1. Mo substituting for Ru at the Σ5 (310)[001] symmetric tilt grain boundary in CsCl-type RuAl, 1.18 solute atoms per nm²: GGA-PBEsol (remark: not checked against measurements) segregation energy from the same sort of site in bulk RuAl (negative if bound) (most stable site) -1.24 eV